According to HSE (25% exact exchange in Si, 33% in Ge) defect energies in mass action, silicon containing 10^18.9 gallium atoms per cm³ and grown at 1000 °C has a common logarithm of the number of holes per cubic centimeter of 18.70.